DFT results

When a neutral C vacancy (site 1 of 3) in HfTi3Mo4C8 (space group P2/m) (32-atom cell, from the pure elements) is calculated with r²SCAN-L (remark: doubtful: it includes the strain energy of another functional's geometry), the formation energy is -0.03 eV. We ran DFT (PBEsol) on neutral interstitial H in YCuS2 (space group P21/c, monoclinic) (32-atom host supercell, chemical potentials taken from the elemental phases) and found that its formation energy is 1.23 eV.